| Compound | Case | Functional | Remark | Quadrupole coupling C_Q of ¹⁷O [MHz] |
|---|---|---|---|---|
| amorphous InGaZnO4 (cooled at 3 K/ps) | O atom (bonded to 2 In, 1 Ga and 1 Zn; 2.87 Å from the defect) at an O vacancy holding two H (charge 0; as two H on metals; the missing O was bonded to 2 In and 1 Ga; nearest metals Ga at 1.9 Å, In at 2.0 Å, In at 2.5 Å, Zn at 3.1 Å and Ga at 3.4 Å) | HSE06 on r2SCAN geometries | such values missed their lab check; a learned potential made the glass; the sign means little, as η is near 1 | 2.50 |